{"compound": "Mo3Rh2Pt", "space_group": "P-6m2", "method": "MACE-MPA-0 (machine-learned potential)", "Hill-averaged shear modulus G_H [GPa]": 105.7, "Young's modulus E in the Hill approximation [GPa]": 279.8, "elastic constant C11 [GPa]": 400.9, "elastic constant C12 [GPa]": 221.5, "elastic constant C13 [GPa]": 167.8, "elastic constant C33 [GPa]": 471.2}
{"compound": "Pb2Sn2SeSTe2", "space_group": "P2/m", "method": "PET-OMat-S (machine-learned potential)", "Hill-averaged shear modulus G_H [GPa]": 21.68, "Young's modulus E in the Hill approximation [GPa]": 55.60, "largest normal-mode wavenumber at the simulation cell's Brillouin-zone center [cm-1]": 159.2, "isotropic Poisson ratio (VRH)": 0.282, "longitudinal wave velocity of the polycrystalline aggregate [km s⁻¹]": 3.226, "transverse wave speed c_T in a polycrystalline solid [km s⁻¹]": 1.776}
{"compound": "Ca₂Pd₂In", "space_group": "Immm, orthorhombic", "method": "PET-OMAD-S (machine-learned potential)", "Hill-averaged shear modulus G_H [GPa]": 27.23, "Young's modulus E in the Hill approximation [GPa]": 71.87, "isotropic Poisson ratio (VRH)": 0.320, "longitudinal wave velocity of the polycrystalline aggregate [km s⁻¹]": 4.117, "transverse wave speed c_T in a polycrystalline solid [km s⁻¹]": 2.119, "Debye temperature derived from elastic moduli [K]": 250.8}
{"compound": "Nb₂CSb MAX phase", "method": "MACE-MPA-0 (machine-learned potential)", "Hill-averaged shear modulus G_H [GPa]": 78.16, "Young's modulus E in the Hill approximation [GPa]": 206.8, "elastic constant C11 [GPa]": 276.3, "elastic constant C12 [GPa]": 133.1, "elastic constant C13 [GPa]": 157.0, "elastic constant C33 [GPa]": 319.8}
{"compound": "HfRuTe", "space_group": "F-43m, cubic", "method": "DFT-PBEsol", "Hill-averaged shear modulus G_H [GPa]": 65.34, "Young's modulus E in the Hill approximation [GPa]": 172.4, "elastic constant C11 [GPa]": 251.7, "elastic constant C12 [GPa]": 113.3, "elastic constant C44 [GPa]": 62.87, "isotropic Poisson ratio (VRH)": 0.320}
{"compound": "Ti₂SiO₆", "space_group": "C2, monoclinic", "method": "DFT-PBEsol", "Hill-averaged shear modulus G_H [GPa]": 16.85, "Young's modulus E in the Hill approximation [GPa]": 39.29, "largest normal-mode wavenumber at the simulation cell's Brillouin-zone center [cm-1]": 1049, "enthalpy of mixing ΔH_mix from the P3221 end members SiO₂ and TiO₂ [meV atom⁻¹]": 4.556, "isotropic Poisson ratio (VRH)": 0.166, "longitudinal wave velocity of the polycrystalline aggregate [km s⁻¹]": 4.278}
{"compound": "MoGeP", "space_group": "P4/nmm, tetragonal", "method": "PET-MAD-S 1.6 (machine-learned potential)", "Hill-averaged shear modulus G_H [GPa]": 84.66, "Young's modulus E in the Hill approximation [GPa]": 216.1, "elastic constant C11 [GPa]": 256.3, "elastic constant C12 [GPa]": 112.1, "elastic constant C13 [GPa]": 90.70, "elastic constant C33 [GPa]": 360.6}
{"compound": "Sc2TaTi3Fe6", "space_group": "I4mm", "method": "PET-OMat-S (machine-learned potential)", "Hill-averaged shear modulus G_H [GPa]": 81.21, "Young's modulus E in the Hill approximation [GPa]": 208.8, "largest normal-mode wavenumber at the simulation cell's Brillouin-zone center [cm-1]": 342.0, "enthalpy of mixing ΔH_mix from the P4/mmm end members ScTi₂Fe₃ and ScTa₂Fe₃ [meV atom⁻¹]": -15.13, "isotropic Poisson ratio (VRH)": 0.286, "longitudinal wave velocity of the polycrystalline aggregate [km s⁻¹]": 6.004}
{"compound": "BaCdBiF", "space_group": "P4/nmm, tetragonal", "method": "PET-MAD-S 1.6 (machine-learned potential)", "remark": "doubtful: the cell is unstable against strain in DFT", "Hill-averaged shear modulus G_H [GPa]": 17.03, "Young's modulus E in the Hill approximation [GPa]": 44.06, "elastic constant C11 [GPa]": 78.07, "elastic constant C12 [GPa]": 13.73, "elastic constant C13 [GPa]": 28.57, "elastic constant C33 [GPa]": 36.19}
{"compound": "Ti₃HfCN₃", "space_group": "P4mm, tetragonal", "method": "MACE-MPA-0 (machine-learned potential)", "Hill-averaged shear modulus G_H [GPa]": 172.8, "Young's modulus E in the Hill approximation [GPa]": 426.7, "elastic constant C11 [GPa]": 512.0, "elastic constant C12 [GPa]": 182.2, "elastic constant C13 [GPa]": 132.9, "elastic constant C33 [GPa]": 496.8}
{"compound": "CdZn₂S₂Te", "space_group": "P3m1, trigonal", "method": "Stillinger-Weber (force field)", "Hill-averaged shear modulus G_H [GPa]": 37.97, "Young's modulus E in the Hill approximation [GPa]": 98.84, "elastic constant C11 [GPa]": 153.0, "elastic constant C12 [GPa]": 65.47, "elastic constant C13 [GPa]": 48.38, "elastic constant C33 [GPa]": 124.2}
{"compound": "CaAsN", "space_group": "P21/m", "method": "PET-OMAD-S (machine-learned potential)", "Hill-averaged shear modulus G_H [GPa]": 37.62, "Young's modulus E in the Hill approximation [GPa]": 94.20, "isotropic Poisson ratio (VRH)": 0.252, "longitudinal wave velocity of the polycrystalline aggregate [km s⁻¹]": 5.348, "transverse wave speed c_T in a polycrystalline solid [km s⁻¹]": 3.080, "Debye temperature derived from elastic moduli [K]": 388.5}